* the gas-phase ligand exchange Ru(C2H5)Cp(CO)2 + SiCl4 → RuCpCl(CO)2 + SiCl3CH2CH3: transition-state theory with Eckart tunneling on PW6B95-D3(BJ)//ωB97X-D3(BJ) (remark: not checked against measurements; part of the path wasn't followed, so the barrier may be higher) log10 of the bimolecular rate constant in cm³/(molecule·s) at 100 °C (high-pressure limit) -34.3, log10 of the bimolecular rate constant in cm³/(molecule·s) at 200 °C (high-pressure limit) -30.3, log10 of the bimolecular rate constant in cm³/(molecule·s) at 300 °C (high-pressure limit) -27.7, log10 of the bimolecular rate constant in cm³/(molecule·s) at 400 °C (high-pressure limit) -25.9
* Ru (0001), bare, reaction RuO4 → RuO3* + O* at a full inhibitor layer of butyl(dimethylamino)dimethylsilane (bound by SiMe2(nBu)(NMe2) → SiC8H20N* + ½ H2; 1.9 per nm²), slab cell with a surface area of 1.57 nm²: r2SCAN+rVV10 (remark: not checked against measurements; an unconfirmed saddle; the inhibitors move aside, over an unknown barrier) E$_{TS}$ relative to the separated reactants -4.74 eV, TS energy on the inhibited surface relative to that on the uninhibited surface, each at its best site 0.52 eV
* diamond cubic Si (Fd-3m), Al on Si's site next to a vacancy of Si, charge -2, spin 1/2, about C2h symmetry, nucleus: Al with 6 Si at 2.70 to 2.74 Å, part of the defect, 2.73 Å from the atom with the most spin: PBEsol on HSE06 geometries (remark: the isotropic part lacks core polarization) ²⁷Al Fermi contact coupling A$_{iso}$ -22.6 MHz, b(²⁷Al) = (A$_∥$ − A$_{iso}$)/2 -0.05 MHz
* reaction AlH(CH$_3$)$_2$Cl* + ScCl$_2$* → AlH(CH$_3$)Cl* + Sc(CH$_3$)Cl$_2$* on the Al/Sc-terminated Al$_3$Sc(111) surface: rev-vdW-DF2 (remark: this method puts whole depositions too far uphill) reaction energy E$_{rxn}$, non-interacting separate adsorbates -0.04 eV
* low-density amorphous InGaZnO$_4$ (5.24 g/cm³), O atom (bonded to 3 In at 2.09 to 2.14 Å), undefected host, quenched structure no. 5: r2SCAN meta-GGA (remark: such values missed their lab check; a learned potential made the glass) C_Q (e²qQ/h) of ¹⁷O 6.33 MHz, asymmetry parameter of the nuclear quadrupole interaction 0.33
* amorphous mixed oxide of indium, gallium and zinc in the atomic proportions 1:3:6, In atom (neighbours O at 2.08, 2.15, 2.17, 2.17 and 2.25 Å; nearest metal Zn at 3.04 Å; 5.01 Å from the defect) at an O vacancy (charge +1; the missing O was bonded to 1 In and 2 Zn; nearest metals In at 2.0 Å, Zn at 2.5 Å, Zn at 2.9 Å, Zn at 2.9 Å and Zn at 3.0 Å): r2SCAN meta-GGA (remark: a learned potential made the glass; it may ionize in a larger cell; this form is never the stable one in HSE06) local s spin magnetization inside the PAW sphere 0.009 electrons, atomic p spin population (PAW sphere) 0.005 electrons, d component of the site-projected spin magnetisation (PAW sphere) 0.002 electrons
* amorphous SiO$_2$ with a surface OH density of 4.1 nm⁻², N atom (in C6H20AlN3; bonded to H, 2 C and Al; donating an H bond to O) of reacted Al(NMe2)3 (turned into C6H20AlN3 (with H2 from the slab, on O)), θ = 0.69 nm⁻²: PBEsol ΔSCF on r2SCAN+rVV10 geometries (remark: not checked against measurements; one small patch, and a learned potential made the glass; the surface is metastable, as it has a lower form; other products may be lower) N 1s core-level shift (CLS) with respect to nitrogen bonded to 2 C and one Al in the free tris(dimethylamido)aluminium molecule 2.50 eV
* monoclinic ZrO2 (P21/c), Zn on Zr's site, in its lowest form at each charge: DD-r2SCAN (remark: not checked against measurements) lowest principal value of the force dipole tensor at defect charge q = -2, Fermi level at the top of the valence band (positive when it dilates the crystal) -2.2 eV, intermediate principal double-force moment of the defect (elastic dipole, positive = expansive), charge -2, Fermi level at the top of the valence band 0.3 eV, P$_1$ in the -2 charge state for E$_F$ = E$_v$ (elastic dipole principal values ordered P$_1$ ≥ P$_2$ ≥ P$_3$, positive for dilatation of the crystal) 7.9 eV
* gaseous Co(CO)(NO)(SMe2), name: carbonyl(dimethyl sulfide)(nitrosyl)cobalt: ωB97X-D3(BJ) Co(center)–C(ligand) distance 1.802 Å, r(Co-N) 1.710 Å, r(Co-S) 2.270 Å, angle C-Co-N 124 °, angle C-Co-S 109 °, angle N-Co-S 124 °
* separation of gas-phase Si(NCO) into neutral Si and NCO fragments: B2GP-PLYP-D3(BJ)//ωB97X-D3(BJ) (remark: not checked against measurements) bond cleavage energy at 0 K 4.76 eV
* gaseous Mo(OH)4, name: tetrahydroxomolybdenum: binary-encounter-Bethe (BEB) theory on Hartree-Fock orbitals with an ωB97M-V threshold (remark: not checked against measurements; Hartree-Fock's electronic state may differ from DFT's) electron-impact total ionization cross section (TICS) at 70 eV 10.8 Å², electron-impact total ionization cross section (TICS) at 100 eV 11.1 Å², electron-impact total ionization cross section (TICS) at 200 eV 9.64 Å², electron-impact total ionization cross section (TICS) at 500 eV 6.06 Å², electron-impact total ionization cross section (TICS) at 1000 eV 3.78 Å²
* the third transition state in the aqueous cleavage of the Ga-N bond of Ga(OH)2(H2O)-NHGa(OH)2(H2O) (a cluster model of GaN) by HF2⁻ with NH4⁺, 3 further explicit waters, etchant at 1 mol/L, its parts already together, a path on which the metal first binds the new group; at this point: Ga-N breaks: B3LYP-D4/C-PCM distance between the central Ga and the leaving N 3.060 Å, magnitude of the imaginary wavenumber 120 cm⁻¹
* additional copper atom in the amorphous Y$_2$O$_3$ matrix, total charge 0, sample mean over the set of cells: PBEsol on r2SCAN geometries (remark: not checked against measurements; a learned potential made the glass; charge or spin leaves the guest in some cells) overall barrier to travel 10 Å from the most stable position 2.57 eV
* SiBr$_3$Cl_ads → SiBr$_2$Cl_ads + Br_ads on silicon-terminated tetragonal MoSi$_2$(112): harmonic transition-state theory on RPBE//rev-vdW-DF2 (remark: the reactant is unbound in this method, so this means little) log10 k$_f$(200 °C) in s⁻¹ 5.9, log10 k$_f$(300 °C) in s⁻¹ 7.0, log10 k$_f$(400 °C) in s⁻¹ 7.9
* one Ag atom on free-standing monolayer h-BN with a single B vacancy, at 6% biaxial tension: HSE06+rVV10 on r2SCAN+rVV10 geometries (remark: not checked against measurements; leaving the opening costs more) penetration barrier through the sheet from the landing site 0.62 eV
* aluminum–antimony neutral-atom pair in isolation, spin-polarized (unrestricted), lowest state found: scalar-relativistic r2SCAN (remark: the basis may hold a barely bound electron too tightly) S² expectation value at an internuclear distance of 0.4 Å 2.01
* β-Si$_3$N$_4$ (0001) surface with NH$_2$ and NH densities of 6.0 and 6.0 nm⁻², respectively, reaction N-AlMeCl* + NH3 → N-AlCl(NH2)* + CH4 (co-reactant's ligand exchange; following N-H* + AlMe2Cl → N-AlMeCl* + CH4; the grafted Al is bonded to one N and two NH2 of the surface), lateral cell area of 1.50 nm²: r2SCAN+rVV10 product-state bond length of the newly formed Al–N bond 1.82 Å, product-state bond length of the newly formed H–N bond 1.02 Å
* 3C-SiC (F-43m) containing 3.0×10²¹ cm⁻³ of substitutional P_C (6.25% of the C sublattice), regularly spaced neutral dopants, constrained to the pristine r2SCAN cell, no SO coupling: LAK on r2SCAN geometries (remark: not checked against measurements) number of free electrons per dopant atom 1
* Ruddlesden-Popper-type Sr$_2$HfO$_4$, (001) thin film, 0% in-plane biaxial strain, P42/ncm, ideal Ruddlesden-Popper setting with a ≤ b: r2SCAN+rVV10 (remark: not checked against measurements) lattice parameter a 4.103 Å, length of lattice vector b 4.103 Å, lattice parameter c 12.545 Å, cell volume divided by the number of formula units 105.59 Å^3, average inter-octahedral bond angle at the shared anions 170.9 °
* gas-phase dissociative ionization e⁻ + Ga(NMe3) → Ga⁺ + NMe3 + 2 e⁻: B2GP-PLYP-D3(BJ)//ωB97X-D3(BJ) (remark: not checked against measurements) thermochemical onset at 0 K 6.51 eV
* amorphous In-Ga-Zn oxide (In:Ga:Zn = 1:1:2), O atom (neighbours Zn at 1.96 Å (which has 4 O), In at 2.05 Å (4 O), In at 2.14 Å (5 O); 2.45 Å from the defect) at an O vacancy (charge +2; the missing O was bonded to 2 In and 1 Ga; nearest metals In at 2.2 Å, Ga at 2.5 Å, In at 2.5 Å, Zn at 3.4 Å and In at 3.9 Å): HSE06 on r2SCAN geometries (remark: such values missed their lab check; a learned potential made the glass; includes a lasting rearrangement of the glass) C_Q (e²qQ/h) of ¹⁷O 5.50 MHz, asymmetry parameter of the nuclear quadrupole interaction 0.51
* gas-phase reaction InMe2(hmds) → InMe2 + hmds, hmds: bis(trimethylsilyl)amido: a collision-limit estimate on ωB97M-V//PBE0-D3(BJ) (remark: not checked against measurements) upper bound on log10(k∞/s⁻¹) at 200 °C -18.0, upper bound on log10(k∞/s⁻¹) at 300 °C -11.2, upper bound on log10(k∞/s⁻¹) at 400 °C -6.4
* reaction Ir(MeCp)(cod)* → Ir(cyclo[CCH2CH2CHCHCH2CH2CH])(MeCp)* + H* on Ir(111) precovered with 5.6 NH per nm², 1.61 nm² cell, cod: 1,5-cyclooctadiene: rev-vdW-DF2 (remark: this method missed its lab check on clean surfaces' barriers; the layer has a lower arrangement that the search missed; the search may have missed a lower arrangement of the layer; any barrier to entering the layer is left out) energy of the activated complex relative to the reactant in the gas phase 0.07 eV
* 4H-silicon carbide, O$_{C}$-O$_{C}$ associate, 4H structure, defect charge +1, electron spin 1/2, pair of hexagonal C lattice sites, roughly C1 symmetry: PBEsol on HSE06 geometries (remark: this charge is never the stable one) total spin-up minus spin-down population of the C atoms 0.26 electrons, total spin-up minus spin-down population of the O atoms 0.08 electrons, total spin-up minus spin-down population of the Si atoms 0.67 electrons
* the Rh vacancy on Al/Rh-terminated CsCl-type RhAl(211), ideal cut: PBEsol + transition-state theory with r2SCAN vibrations (remark: the same calculation in r2SCAN missed its lab check on pure metals' adatoms; this ideal face wouldn't be stable in equilibrium) log10 of the defect diffusivity perpendicular to [01$\bar{1}$] in cm²/s at 300 °C -28.2
* zinc blende GaN with Sc on 50% of the cation sites, stress-free, one quasi-random Ga24Sc24N48 cell: r2SCAN+rVV10 cell volume per cation 25.58 Å^3
* Ge–N bond scission in Ge(OH)$_3$-NH$_2$ (oxidized Ge nitride surface cluster) by aqueous H$_2$O$_2$ with retention of the O–O bond, 3 additional explicit water molecules, 1 M etchant, associative mechanism: r2SCAN-D4/SMD//B3LYP-D4 (remark: this method missed its lab check) relative free energy ΔG of the adduct INT3 at 25 °C with the separated reactants as reference -7.1 kJ mol⁻¹, ΔG(isolated reactants → Ge–O cleavage TS4) at 25 °C 2.8 kJ mol⁻¹, G(INT4, adduct) − G(separated reactants) at 25 °C -34.2 kJ mol⁻¹, Gibbs energy at 25 °C of the fifth transition state, in which the germanium–nitrogen bond breaks, measured from the separate reactants 8.9 kJ mol⁻¹, relative Gibbs energy of the post-reaction complex (25 °C, separated reactants as zero) -25.0 kJ mol⁻¹
* amorphous mixed oxide of indium, gallium and zinc in the atomic proportions 2:2:1, O atom (bonded to 1 In, 1 Ga and 1 Zn; 3.43 Å from the defect) at interstitial H (charge -1; as a hydroxyl; nearest metals Zn at 2.6 Å, In at 2.7 Å, In at 2.8 Å, In at 3.0 Å and Ga at 3.2 Å): r2SCAN meta-GGA (remark: not checked against measurements; a learned potential made the glass; metals trap two of the electrons, and in HSE06 such forms are almost never as stable as charge +1; includes a lasting rearrangement of the glass; without the cell's charged background, about 0.2 eV higher per unit of positive charge; with the core hole its sign may differ) O 1s XPS binding energy shift (initial-state approximation) referenced to the mean of all O sites in the defect-free film -0.24 eV, initial-state O 1s core-level shift (CLS) from the same atom's binding energy in the pristine structure -0.32 eV
* Sc-substituted AlN in the layered hexagonal phase, kept flat, with Sc at 33.3% cation-site occupancy, -3% biaxial strain relative to the wurtzite phase's (0001) plane, one Al$_{32}$Sc$_{16}$N$_{48}$ SQS cell: r2SCAN meta-GGA (remark: not checked against measurements) total energy difference with respect to the wurtzite-phase film 476.7 meV per formula unit
* the 180° domain wall on (11-20) in R3c LiNb0.136Ta0.864O3, the Y wall, one random arrangement of 220 sites: r2SCAN+rVV10 cell length a (monodomain) 5.116 Å, c-axis lattice parameter (single domain) 13.774 Å
* the reaction MoOCl3* + B* → MoOCl2* + BCl* on Mo(110): harmonic transition-state theory on RPBE//rev-vdW-DF2 (remark: only an estimate, as no saddle converged) common logarithm of the rate constant of the forward reaction in s⁻¹ per site, at 200 °C and unit coverages 2.1, common logarithm of the rate constant of the forward reaction in s⁻¹ per site, at 300 °C and unit coverages 4.1, common logarithm of the rate constant of the forward reaction in s⁻¹ per site, at 400 °C and unit coverages 5.6, log10 of the site-normalized backward rate constant in s⁻¹ at unit coverages, 300 °C 2.0
* monoclinic hafnium oxide, Hf$_{i}$, charge +1, spin 1/2, about C1 symmetry, nucleus: Hf with 7 O at 2.04 to 2.25 Å, 5.26 Å from the atom with the most spin: HSE06 hybrid DFT (remark: hardly checked against measurements for such a metal; the orbital term is left out, and may be large; the isotropic part lacks core polarization) hafnium-177 hyperfine interaction tensor eigenvalue closest to zero 12.7 MHz, principal component of A(¹⁷⁷Hf) with the second-largest magnitude 12.9 MHz, hafnium-177 hyperfine interaction tensor eigenvalue farthest from zero 14.2 MHz